Calculated properties

Q: What does DFT (PBEsol) give for Mg$_2$NiRh (P4/mmm)?
A: The mean density of states in a window of roughly ±0.2 eV centred on E$_F$ is 0.409 states/eV per atom, the average Fermi velocity is 5.078 10⁵ m/s, the G$_{Hill}$ is 60.81 GPa, the VRH Young's modulus is 154.8 GPa, the elastic stiffness c11 is 203.8 GPa and the elastic stiffness c12 is 47.38 GPa.

Q: What does HSE06 hybrid DFT give for CoCa$_4$ (Pm$\bar{3}$m)?
A: The mean density of states in a window of roughly ±0.2 eV centred on E$_F$ is 0.621 states/eV per atom, the G$_{Hill}$ is 16.26 GPa, the VRH Young's modulus is 40.46 GPa, the elastic stiffness c11 is 51.67 GPa, the elastic stiffness c12 is 13.64 GPa and the elastic stiffness c44 is 14.65 GPa.